ion-pair production in the gas phase (e + CClBr$_{2}$ → CBr$_{2}$⁺ + Cl⁻ + e) | CCSD(T)//ωB97X-D3(BJ) (remark: not checked against measurements) | thermodynamic threshold (T = 0 K) 8.17 eV
the gas-phase ion-pair formation e⁻ + TiF4(NMe3) → TiF3(NMe3)⁺ + F⁻ + e⁻ | B2GP-PLYP-D3(BJ)//ωB97X-D3(BJ) (remark: not checked against measurements) | thermodynamic threshold (T = 0 K) 8.65 eV
H⁻ formation from gas-phase InH by electron attachment with loss of atomic In | PBE0-D3(BJ)//ωB97X-D3(BJ) (remark: not checked against measurements) | thermodynamic threshold (T = 0 K) 1.78 eV
gas-phase ion-pair formation e⁻ + Rh(Me-amd)(CO)2 → Rh(CO)2⁺ + Me-amd⁻ + e⁻, Me-amd: N,N'-dimethylacetamidinato | B2GP-PLYP-D3(BJ)//ωB97X-D3(BJ) (remark: not checked against measurements; a ground state's spin is unsure) | thermodynamic threshold (T = 0 K) 10.35 eV